Computed values

the reaction C2H5* → CH3* + CH2* on Mo(321) / rev-vdW-DF2 / C-C distance in the transition state (breaking bond): 2.14 Å / magnitude of the transition state's imaginary frequency (rigid slab): 456 cm-1 / net Bader charge on the adsorbate in the transition state: -0.77 e / zero-point correction to the forward barrier: -0.15 eV